{"formula": "Al3MoC4", "sg": "R-3m", "xc": "PET-MAD-S 1.6 (machine-learned potential)", "arithmetic mean of the Voigt and Reuss shear moduli [GPa]": 80.91, "E_Hill [GPa]": 216.6, "elastic constant C11 [GPa]": 317.2, "elastic constant C12 [GPa]": 179.6, "elastic constant C13 [GPa]": 166.5, "elastic constant C33 [GPa]": 354.8}
{"formula": "HfMgTi2As2", "sg": "No. 107", "xc": "r2SCAN", "arithmetic mean of the Voigt and Reuss shear moduli [GPa]": 48.24, "E_Hill [GPa]": 126.8, "elastic constant C11 [GPa]": 135.1, "elastic constant C12 [GPa]": 88.96, "elastic constant C13 [GPa]": 97.43, "elastic constant C33 [GPa]": 214.4}
{"formula": "Sc2GaAlN4", "sg": "No. 8", "xc": "PET-OMAD-S+D3(BJ) (machine-learned potential)", "arithmetic mean of the Voigt and Reuss shear moduli [GPa]": 147.4, "E_Hill [GPa]": 362.8, "νH": 0.231, "longitudinal wave velocity of the polycrystalline aggregate [km s⁻¹]": 9.076, "isotropic aggregate VS [km s⁻¹]": 5.368, "Debye temperature (elastic) [K]": 825.9}
{"formula": "CoFeAs", "sg": "No. 216", "xc": "PET-OMat-S (machine-learned potential)", "remark": "doubtful: the cell is unstable against strain in DFT", "arithmetic mean of the Voigt and Reuss shear moduli [GPa]": 49.96, "E_Hill [GPa]": 134.2, "elastic constant C11 [GPa]": 213.3, "elastic constant C12 [GPa]": 107.5, "elastic constant C44 [GPa]": 48.10, "νH": 0.343}